Calculated properties

(111) face of bare nickel, ordered monolayer of the carboxylic acid C11H5F17O2 (R-COOH → RCOO* + ½ H2, R = 1H,1H,2H,2H-perfluorodecyl), molecular coverage 2.4 nm⁻², 1 per periodic cell by rev-vdW-DF2 (remark: this kind of calculation missed its lab check; such tilts were far too large) -> chain tilt angle from the surface normal 57 °
In-Zn-O in the amorphous phase (In:Zn at. ratio 1:5), O atom (bonded to 1 In and 3 Zn; 2.64 Å from the defect) at an O vacancy (charge 0; the missing O was bonded to 1 In and 3 Zn; nearest metals Zn at 1.3 Å, Zn at 1.5 Å, Zn at 2.1 Å, In at 2.6 Å and In at 3.4 Å) by LAK on r²SCAN geometries (remark: such values missed their lab check; a learned potential made the glass; includes a lasting rearrangement of the glass) -> ¹⁷O C_Q -3.12 MHz
a shorted capacitor of polar (Pca21) ZrO2 (001) between Ti-ended TiN(111) electrodes, 8 cation planes thick, rock-salt TiN strained to fit the film, abrupt single-domain model, polarization counted from cubic fluorite, with 1/2 H added for each outermost cation at its top interface, polarized toward the top interface by LDA on r²SCAN+rVV10 geometries (remark: the same calculation in HSE06 missed its lab check) -> n-type Schottky barrier with polarisation pointing away from the interface 0.75 eV, E_C − E_F at the interface that the polarisation points towards 0.50 eV, hole barrier height for polarization directed away from the interface 3.06 eV, hole injection barrier at the electrode to which the polarization points 3.32 eV
amorphous InGaZnO4 (cooled at 3 K/ps), O atom (bonded to 1 In, 1 Ga and 1 Zn; 2.87 Å from the defect) at an O vacancy holding one H (charge -1; as H on metal; the missing O was bonded to 2 In and 1 Zn; nearest metals In at 1.8 Å, In at 1.9 Å, Zn at 2.2 Å, Ga at 3.3 Å and Zn at 3.5 Å) by DFT-r2SCAN (remark: such values missed their lab check; a learned potential made the glass; it may ionize in a larger cell; metals trap two of the electrons, and in HSE06 such forms are almost never as stable as charge +1) -> ¹⁷O C_Q 4.89 MHz, EFG asymmetry parameter η 0.56
HBr-covered hexagonal La2O3(0001) (5.8 HBr per nm², starting from the bare surface), periodic surface cell, 1.20 nm² in area by r²SCAN+rVV10 (remark: a rebuilt layer, which a real surface needn't reach) -> vacuum-referenced VBM of the slab's upper half -7.18 eV, lowest unoccupied state in the upper half of the slab, referenced to the vacuum level -3.33 eV
cubic Sc2O3 [Ia-3], Al on Sc's site next to Al on Sc's site, charge +1, C1 symmetry, atom: the defect's Al with the shorter distance to its nearest O, with 5 O as neighbours by DFT-r2SCAN -> on-site force constant along the stiffest axis (all other atoms fixed) 18.3 eV/Å², second-largest eigenvalue of the single-atom Hessian (all other atoms frozen) 15.1 eV/Å², lowest eigenvalue of the single-atom Hessian (all other atoms frozen) 13.3 eV/Å²
gas-phase protolytic ligand exchange between AlH(CH3)2 and HN(CH3)2 forming Al(N(CH3)2)(CH3)2 and H2 by PBE0-D3(BJ)//ωB97X-D3(BJ) -> 298 K reaction enthalpy -82.9 kJ/mol
nitrogen substituting for oxygen near the interface of amorphous HfO2 on amorphous InGaZn4O7, 6.5 Å deep in the a-InGaZn4O7 layer measured from interface 2, bonded to 1 Ga, 1 In and 2 Zn by DFT-HSE06 (remark: one site in one model; a metastable level; the glass itself may hold the carrier; includes a wider rearrangement of the stack; not converged with the cell's size; an unsure charge correction; this method missed its lab check; includes rebonding) -> offset ΔQ of the potential energy minima in the configuration coordinate diagram, +4/+3 13.2 amu^½ Å
hydroxylated α-cristobalite SiO2(101) (single silanols, 4.9 OH/nm²), band of the bend of OH bonded to Si (mixed with the Si-O stretch of OH bonded to Si; motion of the slab's own bonds; the 3rd highest in wavenumber of 3 such; 2 modes per cell) at the reacting site before the step Hf-O-H* + HfCl4 → Hf-O-HfCl3* + HCl (earlier: HfCl4 binds at O-H and loses Cl as HCl, then H2O replaces the grafted group's Cl with OH, releasing HCl (three times)), computational cell 1.6 nm² in area by r²SCAN+rVV10 (remark: such values missed their lab check in r2SCAN+rVV10) -> position of the band's lowest-lying mode in the harmonic approximation 876 cm⁻¹, highest harmonic frequency in the band 903 cm⁻¹, harmonic wavenumber for polarization perpendicular to the surface 903 cm⁻¹, harmonic IR band position for light polarized parallel to the surface 879 cm⁻¹
(2×2)-O/Ru(0001) (0.25 ML, hcp hollow), F atom (bonded to C) of intact adsorbed CF, adsorption density 0.99 nm⁻² by r²SCAN on r²SCAN+rVV10 geometries (remark: at best metastable, as a reacted form is lower) -> net Bader charge of the fluorine atom in the ground state -0.64 e, Q_Bader of F (final state, incl. core-hole charge) 0.02 e, extra electrons in the adsorbate's Bader volumes with the core hole relative to the ground state (overestimate of charge transfer) 0.77
ZrCl4* → ZrCl3* + Cl* over the clean Al-terminated D023-ZrAl3(110) surface by RPBE//rev-vdW-DF2 -> reaction barrier measured from the adsorbed reactant 0.81 eV, transition-state level on the energy profile, with the gas-phase reactant as zero -0.30 eV
InP [F-43m], Si on In's site at the P core of the perfect 60° dislocation, Burgers vector 1/2⟨110⟩, line along ⟨110⟩, glide plane (111), core structure: glide set, with a 5/7 ring and a single period, one defect per 16.7 Å of line by DFT-r2SCAN (remark: this method missed its lab check in Si; includes the potential of a charged line, which depends on the cell) -> binding energy to the dislocation (positive = attractive) at a Fermi level 0.53 eV above the VBM 0.80 eV, binding energy to the dislocation (positive = attractive) at a Fermi level 0.89 eV above the VBM 0.80 eV